Calculated properties

cubic Na4Br3Cl (Pm-3m) by r2SCAN+rVV10 => number of 4p electrons per bromine atom in filled states 5.7, occupied Br 4p band centre relative to the VBM -0.85 eV, number of 3p electrons per chlorine atom in filled states 5.8, occupied Cl 3p band centre relative to the VBM -1.01 eV
hexagonal Zr5Sb3S (P63/mcm) by DFT (r2SCAN) => number of 4d electrons per zirconium atom in filled states 3.3, EF-referenced center of mass of the occupied Zr 4d partial DOS -2.50 eV, number of 5s electrons per antimony atom in filled states 1.5, EF-referenced center of mass of the occupied Sb 5s partial DOS -10.55 eV, number of 5p electrons per antimony atom in filled states 3.6, EF-referenced center of mass of the occupied Sb 5p partial DOS -3.92 eV
cubic NiCo4Hf (F-43m) by DFT (r2SCAN) => number of 5d electrons per hafnium atom in filled states 3.3, EF-referenced center of mass of the occupied Hf 5d partial DOS -2.97 eV, number of 3d electrons per cobalt atom in filled states 7.8, EF-referenced center of mass of the occupied Co 3d partial DOS -2.97 eV, number of 3d electrons per nickel atom in filled states 8.8, EF-referenced center of mass of the occupied Ni 3d partial DOS -2.00 eV
triclinic BaAs2F12 (P-1) by r2SCAN+rVV10 => number of 5p electrons per barium atom in filled states 6.0, occupied Ba 5p band centre relative to the VBM -8.49 eV, number of 4s electrons per arsenic atom in filled states 0.6, occupied As 4s band centre relative to the VBM -8.29 eV, number of 4p electrons per arsenic atom in filled states 0.9, occupied As 4p band centre relative to the VBM -4.52 eV
tetragonal Pt9CrMg2 (P4/mmm) by DFT (r2SCAN) => number of 3d electrons per chromium atom in filled states 4.9, EF-referenced center of mass of the occupied Cr 3d partial DOS -2.12 eV, number of 5d electrons per platinum atom in filled states 9.0, EF-referenced center of mass of the occupied Pt 5d partial DOS -3.46 eV
PtAu6In (Amm2) by DFT (r2SCAN) => number of 5p electrons per indium atom in filled states 2.4, EF-referenced center of mass of the occupied In 5p partial DOS -4.48 eV
tetragonal GaRu5Mg2P2 (P4/mbm) by DFT (r2SCAN) => number of 4d electrons per ruthenium atom in filled states 7.5, EF-referenced center of mass of the occupied Ru 4d partial DOS -2.32 eV, number of 4s electrons per gallium atom in filled states 1.1, EF-referenced center of mass of the occupied Ga 4s partial DOS -7.14 eV, number of 4p electrons per gallium atom in filled states 2.3, EF-referenced center of mass of the occupied Ga 4p partial DOS -3.27 eV
tetragonal MoV2Ta (P4/mmm) by DFT (r2SCAN) => number of 5d electrons per tantalum atom in filled states 4.1, EF-referenced center of mass of the occupied Ta 5d partial DOS -1.89 eV, number of 3d electrons per vanadium atom in filled states 3.9, EF-referenced center of mass of the occupied V 3d partial DOS -1.45 eV, number of 4d electrons per molybdenum atom in filled states 5.4, EF-referenced center of mass of the occupied Mo 4d partial DOS -2.09 eV
tetragonal Rh4ScSr2As3 (P-4m2) by DFT (r2SCAN) => number of 4p electrons per arsenic atom in filled states 3.8, EF-referenced center of mass of the occupied As 4p partial DOS -4.11 eV
Ca3Ag4Ge4 (Immm) by DFT (r2SCAN) => number of 4d electrons per silver atom in filled states 9.8, EF-referenced center of mass of the occupied Ag 4d partial DOS -5.00 eV, number of 4s electrons per germanium atom in filled states 1.6, EF-referenced center of mass of the occupied Ge 4s partial DOS -8.35 eV, number of 4p electrons per germanium atom in filled states 3.6, EF-referenced center of mass of the occupied Ge 4p partial DOS -2.25 eV
AuSc4TeSe2 (P2/m) by DFT (r2SCAN) => number of 5p electrons per tellurium atom in filled states 4.6, EF-referenced center of mass of the occupied Te 5p partial DOS -4.26 eV, number of 4p electrons per selenium atom in filled states 4.8, EF-referenced center of mass of the occupied Se 4p partial DOS -4.89 eV
orthorhombic Sn4ZnBa (Cmcm) by DFT (r2SCAN) => number of 5p electrons per barium atom in filled states 6.0, EF-referenced center of mass of the occupied Ba 5p partial DOS -14.06 eV, number of 3d electrons per zinc atom in filled states 10, EF-referenced center of mass of the occupied Zn 3d partial DOS -7.39 eV, number of 5s electrons per tin atom in filled states 1.6, EF-referenced center of mass of the occupied Sn 5s partial DOS -7.07 eV